Computed values

gaseous GeH3(OSiMe3)⁻ (doublet, anion of: (trimethylsiloxy)germane) was studied in ωB97X-D3(BJ) (remark: the ion is at best metastable), where its maximum H-Ge-O angle equals 162 deg.